First-principles data

With HSE06@PBE, we obtain for the (010) surface of Ca4PAsI2 (C2/m) (4.4 Å film) an ionization potential of 4.44 eV. With HSE03, we obtain for Si substituting for Al (site 1 of 3) in ScAl3N4 (P3m1) (1 in 12) (remark: doubtful) a net spin magnetization integrated over the cell of 1 μB. With r2SCAN, we obtain for IrMnGe2 (P6/mmm, No. 191) (remark: doubtful: it includes the strain energy of another functional's geometry) an E_form of -0.03 eV per atom. Calculations on the CaF2-type CoSi2 (111) surface (6.1 Å film) with PET-OMat-S (machine-learned potential) yield a surface formation energy of 1.28 J/m^2. Calculations on a sheet of SnPtS2Se2 (Pm) (3 layers) with PBE+D3(BJ) (remark: doubtful) yield an electron effective mass m* of 0.90 mₑ. Calculations on the In2O3 (110) surface (C2/m, No. 12) (6.4 Å film) with PBEsol yield a theoretical energy gap of 1.31 eV. In the lab, bulk In2O3 (Ia-3) shows a band gap of 2.8 eV (indirect). Calculations on TiSc2SiO7 (Cm, No. 8) with SevenNet-l3i5 (machine-learned potential) yield an average volume per atom of 12.6 Å^3/atom. Calculations on the NbTaLi2O6 (11-20) surface (R-3, No. 148) (5.2 Å film) with PBE (remark: doubtful: the cells may differ in a second way, such as a distortion that only some of them made, so their differences needn't come from the stated change) yield an average nearest-neighbor distance of 1.883 Å. With LDA, we obtain for Sc2Ge2Se3S2 (P-3m1, No. 164) an average volume per atom of 20.8 Å^3/atom. With MACE-MPA-0 (machine-learned potential), we obtain for RbH2ZnOI3 (Cc, No. 9) an incompressibility of 7 GPa. Calculations on a neutral O vacancy (site 2 of 4) in orthorhombic TaLaO4 (24-atom cell, from the pure elements) with PBEsol yield an energy of formation of 6.47 eV. Calculations on Pt2Ge3 (Pnma, No. 62) with PET-OMat-S (machine-learned potential) yield an average volume per atom of 18.2 Å^3/atom. With r2SCAN, we obtain for the cristobalite-type GeO2 (001) surface (P4_12_12, No. 92) (14.4 Å film) an ionization potential of 8.33 eV. With PET-OMAD-S (machine-learned potential), we obtain for WGeSi (C2/m) (remark: without LO-TO splitting) a highest phonon wavenumber at q = 0 (without LO–TO splitting) of 392 cm^-1. Calculations on the Pd3Rb2Se4 (010) surface (Fddd, No. 70) (5.7 Å film) with r2SCAN yield an ionization potential of 3.56 eV. With PBEsol, we obtain for the NiCoW2 (110) surface (Pmmm, No. 47) (8.6 Å film) an average nearest-neighbor distance of 2.531 Å, a geometric slab thickness excluding atomic radii of 6.392 Å and a closest atom–atom distance of 2.501 Å.